Computed values

Within r2SCAN+rVV10, the reaction HfCl4 → HfCl3* + Cl* at a full inhibitor layer of (dimethylamino)dimethyl(3,3,3-trifluoropropyl)silane (bound by SiMe2(C2H4CF3)(NMe2) → SiC7H15NF3* + ½ H2; 1.9 per nm²), less one molecule per cell, on clean (0001) facet of Ru (surface cell area 1.57 nm²) (remark: an unconfirmed saddle; the inhibitors move aside, over an unknown barrier) is found to have a reacting Hf-Cl distance at the transition state of 4.08 Å, a reacting Hf-Ru distance at the transition state of 2.51 Å and a reacting Cl-Ru distance at the transition state of 2.44 Å. Within transition-state theory on optB88-vdW//r2SCAN+rVV10, the reaction RuO4 → RuO3* + O* at a full inhibitor layer of methanesulfonic acid (bound by MeSO3H → CH3SO3* + ½ H2; 5.6 per nm²) on bare (100) face of TiN (surface cell area 1.78 nm², p = 10 Pa) (remark: not checked against measurements; from a constrained structure, not a true saddle; its electronic state is in doubt; the adsorbed precursor is ionized, so this holds only at about one per cell; with estimated vibrations) is found to have a log10 of the rate constant of the reaction from the adsorbed state in s⁻¹ (250 °C) of -30.4. The reaction Si-H* + Hf(NEtMe)4 → Si-Hf(NEtMe)3* + HNEtMe (Hf(NEtMe)4 = tetrakis(ethylmethylamido)hafnium) on OH- and H-passivated Si(100)-(2×1) with one of each on every dimer and the OH groups lined up on a single side of the row (surface cell area 1.18 nm²) was studied in r2SCAN+rVV10 (remark: crowded by its periodic images), where its H-N distance at the transition state (a bond that the reaction forms) equals 1.31 Å, its Hf-Si distance at the transition state (a bond that the reaction forms) equals 4.43 Å, its Si-H distance at the transition state (a bond that the reaction breaks) equals 1.86 Å and its lower bound on the transition state's imaginary frequency equals 957 cm-1. Within r2SCAN+rVV10, HfCl4 adsorbed on a full inhibitor layer of benzoic acid (bound by PhCOOH + OH* → C7H5O2* + H2O; 5.0 per nm²) on a-HfO2 slab with 6.7 surface OH per nm² (surface cell area 1.19 nm²) (remark: not checked against measurements; one patch of a glass that a learned potential made) is found to have a molecular adsorption energy (negative if bound) of -0.43 eV.